Ge5Si7 (space group Cm), neutral Si-site vacancy (VSi) (site 5 of 7), silicon-rich, 36 atoms/cell | GGA-PBEsol | formation energy 2.9 eV
Sn2SiGe3 (space group P3m1), neutral antisite Sn on the Si sublattice (SnSi) (next to 4 Sn), 36-atom supercell, elemental reference states | WC (remark: doubtful: it includes the strain energy of another functional's geometry) | formation energy 0.1 eV
B6P (space group R-3m), neutral P vacancy, 28-atom cell, P-rich | SevenNet-l3i5 (machine-learned potential) | formation energy 6.0 eV
rock-salt HfN (space group Fm-3m), neutral N vacancy, 32-atom cell, N-rich | r²SCAN (remark: doubtful) | formation energy 3.2 eV
HfTiO4 (hafnium titanate) (space group P21/m), neutral O-site vacancy (VO) (2-fold site), 24-atom supercell, elemental reference states | GGA-PBE | formation energy 5.5 eV
B3Al3P5As (space group Pmm2), neutral As self-interstitial (As_i), 24-atom supercell, elemental reference states | r²SCAN (remark: doubtful: it includes the strain energy of another functional's geometry) | formation energy 3.7 eV
HfZr2Ti3N6 (space group P1), neutral Zr vacancy (site 2 of 2), 36-atom cell, from the pure elements | SevenNet-0 (machine-learned potential) | formation energy 3.2 eV
CrAgCs2Cl6 (space group P-3m1), neutral Cl-site vacancy (VCl), 30-atom supercell, elemental reference states | PET-OMat-S (machine-learned potential) | formation energy 2.3 eV